tetragonal RhCaPN (P4/nmm, No. 129)
functional: r²SCAN
free-carrier plasma frequency: 3.26 eV
rms band velocity at the Fermi level: 5.73 ×10⁵ m/s
ρ_0λ product: 26.9 ×10⁻¹⁶ Ω m²
minimum unscreened plasma frequency: 2.67 eV
Drude plasma energy (maximum over directions): 3.52 eV
resistivity × MFP along the best axis: 22.9 ×10⁻¹⁶ Ω m²

orthorhombic Ca2Pd3Au9 intermetallic (C222, No. 21)
functional: r²SCAN
free-carrier plasma frequency: 3.96 eV
rms band velocity at the Fermi level: 7.43 ×10⁵ m/s
ρ_0λ product: 24.2 ×10⁻¹⁶ Ω m²
minimum unscreened plasma frequency: 3.26 eV
Drude plasma energy (maximum over directions): 4.34 eV
resistivity × MFP along the best axis: 20.0 ×10⁻¹⁶ Ω m²

orthorhombic manganese cobalt rhodium arsenide (Mn3CoRh2As3) (Amm2, No. 38)
functional: r²SCAN
free-carrier plasma frequency: 2.54 eV
rms band velocity at the Fermi level: 2.48 ×10⁵ m/s
ρ_0λ product: 21.8 ×10⁻¹⁶ Ω m²
minimum unscreened plasma frequency: 2.23 eV
Drude plasma energy (maximum over directions): 2.96 eV
resistivity × MFP along the best axis: 15.8 ×10⁻¹⁶ Ω m²

Sc2RuIn3 (P63/mmc)
functional: r²SCAN
free-carrier plasma frequency: 2.13 eV
rms band velocity at the Fermi level: 2.51 ×10⁵ m/s
ρ_0λ product: 30.6 ×10⁻¹⁶ Ω m²
minimum unscreened plasma frequency: 2.13 eV
Drude plasma energy (maximum over directions): 2.14 eV
resistivity × MFP along the best axis: 29.1 ×10⁻¹⁶ Ω m²

tetragonal strontium molybdenum nickel phosphide (SrMoNiP2) (I-4m2, No. 119)
functional: r²SCAN
free-carrier plasma frequency: 2.80 eV
rms band velocity at the Fermi level: 3.85 ×10⁵ m/s
ρ_0λ product: 24.7 ×10⁻¹⁶ Ω m²
minimum unscreened plasma frequency: 2.45 eV
Drude plasma energy (maximum over directions): 2.95 eV
resistivity × MFP along the best axis: 23.6 ×10⁻¹⁶ Ω m²

Fe2Ni5Rh5 (C2/m)
functional: r²SCAN
free-carrier plasma frequency: 4.11 eV
rms band velocity at the Fermi level: 3.23 ×10⁵ m/s
ρ_0λ product: 11.5 ×10⁻¹⁶ Ω m²
minimum unscreened plasma frequency: 3.69 eV
Drude plasma energy (maximum over directions): 4.31 eV
resistivity × MFP along the best axis: 10.1 ×10⁻¹⁶ Ω m²

La6BiP2S3 (C2/m)
functional: r2SCAN+rVV10
free-carrier plasma frequency: 3.18 eV
rms band velocity at the Fermi level: 5.33 ×10⁵ m/s
ρ_0λ product: 27.4 ×10⁻¹⁶ Ω m²
minimum unscreened plasma frequency: 2.70 eV
Drude plasma energy (maximum over directions): 3.61 eV
resistivity × MFP along the best axis: 22.5 ×10⁻¹⁶ Ω m²

monoclinic Rh7Al3 intermetallic (C2/m, No. 12)
functional: r²SCAN
free-carrier plasma frequency: 3.50 eV
rms band velocity at the Fermi level: 3.28 ×10⁵ m/s
ρ_0λ product: 14.4 ×10⁻¹⁶ Ω m²
minimum unscreened plasma frequency: 2.33 eV
Drude plasma energy (maximum over directions): 4.44 eV
resistivity × MFP along the best axis: 9.34 ×10⁻¹⁶ Ω m²